According to hybrid DFT (HSE06), amorphous Al2O3-doped SiO2 (5.3 mol% Al2O3) (remark: a learned potential made the glass) has a theoretical E_gap (incl. tail states) of 6.000 eV. According to hybrid DFT (HSE06), a-Si0.81La0.13Al0.06O1.66N0.16 (remark: a learned potential made the glass) has a theoretical E_gap (incl. tail states) of 5.036 eV. According to hybrid DFT (HSE06), a-Ta2O5-Al2O3-SiO2-TiO2 (molar ratio 33.8:20:30.8:15.4) (remark: a learned potential made the glass) has a theoretical E_gap (incl. tail states) of 4.685 eV. At the DFT (r2SCAN) level, a-Si0.66Y0.34O1.38N0.3 (remark: a learned potential made the glass) shows a theoretical E_gap (incl. tail states) of 3.931 eV. At the hybrid DFT (HSE06) level, a-Si0.52Ta0.37La0.11O1.39N0.49 (remark: a learned potential made the glass) shows a theoretical E_gap (incl. tail states) of 3.740 eV. According to hybrid DFT (HSE06), amorphous Si91Ti9 oxynitride with 37% N (remark: a learned potential made the glass) has a theoretical E_gap (incl. tail states) of 3.468 eV. At the hybrid DFT (HSE06) level, a-Si0.4La0.33Sc0.27O1.19N0.34 (remark: a learned potential made the glass) shows a theoretical E_gap (incl. tail states) of 4.503 eV. According to hybrid DFT (HSE06), a-SiO2-La2O3-TiO2 (molar ratio 63.4:24.2:12.4) (remark: a learned potential made the glass) has a theoretical E_gap (incl. tail states) of 4.927 eV. At the DFT (r2SCAN) level, a-La2O3-SiO2-Y2O3 (molar ratio 44.4:51.9:3.7) (remark: a learned potential made the glass) shows a theoretical E_gap (incl. tail states) of 4.325 eV. According to hybrid DFT (HSE06), amorphous Si44Al33La23 oxide (remark: a learned potential made the glass) has a theoretical E_gap (incl. tail states) of 5.626 eV. At the hybrid DFT (HSE06) level, a-SiO2-Y2O3 (molar ratio 75.8:24.2) (remark: a learned potential made the glass) shows a theoretical E_gap (incl. tail states) of 5.841 eV. At the hybrid DFT (HSE06) level, a-SiO2-Al2O3-Y2O3 (molar ratio 71:18.7:10.3) (remark: a learned potential made the glass) shows a theoretical E_gap (incl. tail states) of 5.790 eV.